Simulation summary

SrS$_{2}$O$_{6}$, Cl$_{S}$ in a sheet, 7.14% Cl-doped / DFT-PBEsol / net spin magnetisation per cell 1 μ_B / largest atomic spin magnetic moment 0.132 μ_B
SnZnCrSe$_{4}$ (space group Imma), Ga$_{Sn}$, on 1 of 4 sublattice sites / HSE03 / net spin magnetisation per cell 11.79 μ_B / largest atomic spin magnetic moment 3.279 μ_B
molybdenite (MoS$_{2}$) (space group P6$_{3}$/mmc), Cu$_{Mo}$, 25% Cu-doped / DFT (LDA) (remark: doubtful) / net spin magnetisation per cell 0.296 μ_B / largest atomic spin magnetic moment 0.113 μ_B
ZnMnSiO$_{5}$ (space group P$\bar{1}$), neutral Vac$_{Si}$, supercell of 32 atoms / DFT-r2SCAN (remark: not the ground state; doubtful) / net spin magnetisation per cell 8 μ_B / largest atomic spin magnetic moment 2.321 μ_B
Cs$_{2}$Li$_{3}$I$_{5}$ (space group C2/m), Te$_{I}$ (3-fold site), 20% Te-doped / WC / net spin magnetisation per cell 1 μ_B / largest atomic spin magnetic moment 0.323 μ_B
CuAlSTe (space group Cc), As$_{Te}$, on 1 of 10 sublattice sites / DFT-PBEsol (remark: doubtful) / net spin magnetisation per cell 0.269 μ_B / largest atomic spin magnetic moment 0.032 μ_B
IrCoGa$_{2}$ (space group Fm$\bar{3}$m), Pd$_{Ir}$, on 1 of 8 sublattice sites / DFT (LDA) (remark: doubtful) / net spin magnetisation per cell 0.094 μ_B
Hf$_{4}$S$_{2}$Se$_{5}$Te (space group Pm), Br$_{Se}$ (site 5 of 5), on 1 of 10 sublattice sites / r2SCAN+D3(BJ) (remark: doubtful) / net spin magnetisation per cell 0.052 μ_B / largest atomic spin magnetic moment 0.013 μ_B
Cs3Na3As2 (space group R-3m), Cd substituting for Na, 1 in 12 / DFT-PBEsol (remark: doubtful) / net spin magnetisation per cell 0.265 μ_B / largest atomic spin magnetic moment 0.007 μ_B
AgInGeO4 (space group I-4), neutral Ge vacancy, 28-atom cell / DFT-r2SCAN / net spin magnetisation per cell 2 μ_B / largest atomic spin magnetic moment 0.212 μ_B
ZnGa$_{2}$S$_{4}$ (space group P$\bar{4}$2m), Au$_{Zn}$, on 1 of 4 sublattice sites / DFT-PBEsol (remark: doubtful: the moment doesn't fit the electron count, so bands are partly filled on this k-mesh) / net spin magnetisation per cell 0.555 μ_B / largest atomic spin magnetic moment 0.109 μ_B
triclinic CuWO$_{4}$, Bi$_{W}$, on 1 of 4 sublattice sites / N12 (remark: not the ground state; doubtful: the moment doesn't fit the electron count, so bands are partly filled on this k-mesh) / net spin magnetisation per cell 1.726 μ_B / largest atomic spin magnetic moment 0.601 μ_B
Mn$_{3}$Pt (space group Pm$\bar{3}$m), Ru$_{Mn}$, 4.17% Ru-doped / DFT-PBEsol (remark: doubtful: the cells may be in different spin or electronic states, so their differences needn't come from the stated change) / net spin magnetisation per cell 9.736 μ_B
In2Al4P5Sb (space group P3m1), neutral Al vacancy (site 4 of 4), 36-atom cell / DFT-r2SCAN (remark: doubtful: the moment doesn't fit the electron count, so bands are partly filled on this k-mesh) / net spin magnetisation per cell 2.111 μ_B / largest atomic spin magnetic moment 0.418 μ_B
beta-ZnMoO$_{4}$, Mn$_{Zn}$, on 1 of 4 sublattice sites / r2SCAN+rVV10 / net spin magnetisation per cell 5 μ_B / largest atomic spin magnetic moment 4.108 μ_B
Ba2LaTaO6 (space group R-3), Cd substituting for La, 1 in 4 / r2SCAN+D3(BJ)-ATM (remark: doubtful) / net spin magnetisation per cell 1 μ_B
α-FeSO$_{4}$, neutral Vac$_{Fe}$, supercell of 36 atoms / N12 / net spin magnetisation per cell 22 μ_B / largest atomic spin magnetic moment 3.792 μ_B
LuH$_{2}$O$_{2}$Cl (space group Pnma), N$_{O}$ (site 2 of 2), 12.5% N-doped / DFT-PBEsol / net spin magnetisation per cell 1 μ_B
HfCrRuAl (space group F$\bar{4}$3m), neutral Vac$_{Al}$, supercell of 32 atoms / DFT-r2SCAN (remark: doubtful: the moment doesn't fit the electron count, so bands are partly filled on this k-mesh) / net spin magnetisation per cell 25.69 μ_B / largest atomic spin magnetic moment 3.361 μ_B
InAl$_{7}$N$_{8}$ (space group Pm), neutral Vac$_{N}$ (site 3 of 8), supercell of 32 atoms / DFT (LDA) (remark: doubtful: the moment doesn't fit the electron count, so bands are partly filled on this k-mesh) / net spin magnetisation per cell 0.537 μ_B / largest atomic spin magnetic moment 0.127 μ_B
MgPb$_{2}$SSe$_{2}$ (space group P3m1), neutral Pb$_{S}$, supercell of 24 atoms / DFT-r2SCAN (remark: doubtful: the moment doesn't fit the electron count, so bands are partly filled on this k-mesh) / net spin magnetisation per cell 1.889 μ_B / largest atomic spin magnetic moment 0.463 μ_B
KCaCl$_{3}$ (space group Cmcm), Bi$_{Ca}$, on 1 of 6 sublattice sites / DFT-PBEsol / net spin magnetisation per cell 1 μ_B / largest atomic spin magnetic moment 0.375 μ_B
ZrSn$_{4}$S$_{7}$Se$_{3}$ (space group P3m1), I$_{Se}$ (site 1 of 3), on 1 of 9 sublattice sites / rVV10 (remark: doubtful: the moment doesn't fit the electron count, so bands are partly filled on this k-mesh) / net spin magnetisation per cell 0.508 μ_B / largest atomic spin magnetic moment 0.045 μ_B
RbHS (space group R3m), neutral Vac$_{Rb}$, supercell of 36 atoms / optPBE-vdW (remark: doubtful) / net spin magnetisation per cell 0.315 μ_B / largest atomic spin magnetic moment 0.030 μ_B
TiRuO$_{3}$ (space group R$\bar{3}$), neutral Vac$_{Ti}$, supercell of 40 atoms / DFT-r2SCAN / net spin magnetisation per cell 2 μ_B / largest atomic spin magnetic moment 0.728 μ_B
Cd$_{6}$ZnS$_{4}$Se$_{3}$ (space group R3m), Sb$_{S}$ (site 3 of 4), on 1 of 12 sublattice sites / DFT-PBEsol (remark: doubtful: it relaxed to a cell whose proportions differ from the given one's by over 8%) / net spin magnetisation per cell 0.750 μ_B / largest atomic spin magnetic moment 0.199 μ_B
Li3BiO4 (space group P2/c), neutral Li vacancy (site 2 of 3), 32-atom cell / vdW-DF-cx / net spin magnetisation per cell 1 μ_B / largest atomic spin magnetic moment 0.177 μ_B
KGeH$_{3}$ (space group Pm), Sb$_{Ge}$, on 1 of 6 sublattice sites / TASK / net spin magnetisation per cell 1 μ_B / largest atomic spin magnetic moment 0.154 μ_B
CdZnSn$_{2}$As$_{4}$ (space group I$\bar{4}$), neutral Sn$_{As}$, supercell of 40 atoms / DFT-PBEsol (remark: doubtful) / net spin magnetisation per cell 0.191 μ_B / largest atomic spin magnetic moment 0.027 μ_B
D03 Fe$_{3}$Ge / optB86b-vdW (remark: doubtful) / net spin magnetisation per cell 21.76 μ_B
Ca$_{2}$VO$_{3}$ (space group C2/m), Ti$_{V}$, on 1 of 8 sublattice sites / DFT-PBEsol / net spin magnetisation per cell 1 μ_B / largest atomic spin magnetic moment 2.072 μ_B
Mg6SiO8 (space group Fm-3m), Au substituting for Mg, 1 in 12 / DFT-r2SCAN (remark: doubtful) / net spin magnetisation per cell 0.500 μ_B / largest atomic spin magnetic moment 0.268 μ_B